DFT results

* CHCHC(O)CHCHC* dissociation to CCHCHC(O)CHC* + H* at the (110) surface of molybdenum: optB88-vdW//rev-vdW-DF2 (remark: the same calculation in rev-vdW-DF2 missed its lab check) activation barrier from the adsorbed reactant 0.77 eV
* H atom transfer from adsorbed C2H6 to the Si-terminated NbSi2(10-12) surface, leaving C2H5*: optB88-vdW//rev-vdW-DF2 (remark: the same calculation in rev-vdW-DF2 missed its lab check) activation barrier from the adsorbed reactant 1.17 eV, energy of the transition state relative to the gas-phase reactant 0.89 eV
* the reaction Si(CH3)3(N(C(CH3)(NCH3))(CH3))* → Me-amd* + Si(CH3)3* on Ru(0001), Me-amd: N,N'-dimethylacetamidinate: r2SCAN+rVV10//rev-vdW-DF2 (remark: the same calculation in rev-vdW-DF2 missed its lab check) activation barrier from the adsorbed reactant 0.71 eV, energy of the transition state relative to the gas-phase reactant -1.74 eV
* the reaction CH3CH2C* → CH3CHC* + H* on Mo/N-terminated β-Mo2N(001): r2SCAN+rVV10//rev-vdW-DF2 (remark: the same calculation in rev-vdW-DF2 missed its lab check) activation barrier from the adsorbed reactant 0.37 eV
* the reaction cyclo[CCCCHCHCH]* → CCHCHCHCC* on Ir(111): rev-vdW-DF2 (remark: this method missed its lab check) activation barrier from the adsorbed reactant 0.97 eV
* WBr* dissociation to W* and Br* on the Si-terminated (112) surface of tetragonal WSi2: r2SCAN+rVV10//rev-vdW-DF2 (remark: the same calculation in rev-vdW-DF2 missed its lab check) activation barrier from the adsorbed reactant 1.33 eV
* *CH3OH → *CH3O + *H on the Al/Co-terminated CoAl(110) facet: rev-vdW-DF2 (remark: this method missed its lab check) activation barrier from the adsorbed reactant 0.44 eV, energy of the transition state relative to the gas-phase reactant -0.18 eV
* CH2N* dissociation to HCN* + H* at the (0001) surface of cobalt: optB88-vdW//rev-vdW-DF2 (remark: the same calculation in rev-vdW-DF2 missed its lab check) activation barrier from the adsorbed reactant 0.90 eV
* surface reaction RhH(PF3)3* → Rh(PF3)3* + H* on the Si-terminated MnP-type RhSi(011) surface (axes b < a < c): rev-vdW-DF2 (remark: this method missed its lab check) activation barrier from the adsorbed reactant 0.02 eV
* the reaction PF2O* → PF2* + O* on Rh(111): rev-vdW-DF2 (remark: this method missed its lab check) activation barrier from the adsorbed reactant 1.41 eV
* surface step cyclo[C(CH2CH3)(SiH)CHCHCHCH]* → cyclo[C(CH2CH3)(Si)CHCHCHCH]* + H* on the Ru/Si-terminated CsCl-type RuSi(110) surface: rev-vdW-DF2 (remark: this method missed its lab check) activation barrier from the adsorbed reactant 0.60 eV
* the reaction Ta(NH3)I3* → Ta(NH2)I3* + H* on N-terminated ε-TaN(10-11): rev-vdW-DF2 (remark: this method missed its lab check; further bonds break past the saddle) activation barrier from the adsorbed reactant 0.62 eV
* SiIOC(CH3)(CHC(CH3)(O))_ad → acac_ad + SiI_ad on CoSi2(111) (Si termination), acac: acetylacetonate: RPBE//rev-vdW-DF2 activation barrier from the adsorbed reactant 1.12 eV
* the reaction RuH2(PF3)* → RuH(PF3)* + H* on Al-terminated RuAl(100): optB88-vdW//rev-vdW-DF2 (remark: the same calculation in rev-vdW-DF2 missed its lab check) activation barrier from the adsorbed reactant 1.05 eV
* the reaction SiH3OC(CH3)(CHC(CH3)(O))* → acac* + SiH3* on Co/Si-terminated CoSi(100), acac: acetylacetonate: optB88-vdW//rev-vdW-DF2 (remark: the same calculation in rev-vdW-DF2 missed its lab check; a lower, chelated state may have been missed; it probably has a faster way to split) activation barrier from the adsorbed reactant 1.15 eV
* *SiH2Cl → *SiH2 + *Cl on the Ni/Si-terminated NiSi(111) facet: optB88-vdW//rev-vdW-DF2 (remark: the same calculation in rev-vdW-DF2 missed its lab check) activation barrier from the adsorbed reactant 0.46 eV
* the reaction SiHOH* → OH* + SiH* on Si-terminated Mo5Si3(110): RPBE//rev-vdW-DF2 activation barrier from the adsorbed reactant 0.96 eV
* CH3C(C)CH3* dissociation to CH3C(C)CH2* + H* at the (110) surface of tungsten: optB88-vdW//rev-vdW-DF2 (remark: the same calculation in rev-vdW-DF2 missed its lab check) activation barrier from the adsorbed reactant 0.57 eV
* reaction Ti(CH3CH(CH3)O)2(NH2)* → Ti(CH3CH(CH3)O)(NH2)* + CH3CH(CH3)O* on N/Ti-terminated TiN(100): rev-vdW-DF2 (remark: this method missed its lab check) activation barrier from the adsorbed reactant 1.44 eV
* the reaction Sc(cyclo[CCHCHCHCH])* → Sc* + cyclo[CCHCHCHCH]* on Al/Sc-terminated Al3Sc(111) precovered with 10.3 N per nm², 1.16 nm² cell: r2SCAN+rVV10//rev-vdW-DF2 (remark: the same calculation in rev-vdW-DF2 missed its lab check on clean surfaces' barriers; the surface itself rearranges; the layer rearranges into a higher form than its reference, and a lower one may exist; the barrier may be far too high, as the path may not begin at the reactant's lowest pose; the saddle has no imaginary mode on a rigid slab; may include a further rebuilding of the surface) activation barrier from the adsorbed reactant 1.19 eV
* CHCO* dissociation to CCO* + H* at the (111) surface of copper: rev-vdW-DF2 (remark: this method missed its lab check) activation barrier from the adsorbed reactant 0.90 eV
* SiClN(C(CH3)(NCH3))(CH3)* → Me-amd* + SiCl* on Si-terminated IrSi(011) (b < a < c), Me-amd: N,N'-dimethylacetamidinate: r2SCAN+rVV10//rev-vdW-DF2 (remark: the same calculation in rev-vdW-DF2 missed its lab check) activation barrier from the adsorbed reactant 1.14 eV
* decomposition of surface-bound SiBr2N(CH3)2 to surface-bound N(CH3)2 and SiBr2 on silicon-terminated C54-TiSi2(111): RPBE//rev-vdW-DF2 activation barrier from the adsorbed reactant 0.52 eV
* reaction Cu(hfac)2* → Cu(hfac)* + hfac* on Al-terminated θ-CuAl2(001) precovered with 3.8 C2H5 per nm², 1.83 nm² cell, hfac: hexafluoroacetylacetonate: RPBE//rev-vdW-DF2 (remark: the surface itself rearranges; further bonds break past the saddle; the reactant is unbound in this method, so this means little) activation barrier from the adsorbed reactant 0.27 eV